Simulation summary

compound	symmetry	case	method	computed direct gap Eg,dir [eV]
zinc-blende Si0.5Ge0.5	F-43m	(110) surface plane, 15.7 Å thick hydrogen-passivated film	LDA	0.781
gallium aluminum oxide (GaAlO3)	-	slab cut parallel to the (100) plane, thickness: approx. 12 Å, indexing: ordered cell	HSE06@PBE	4.985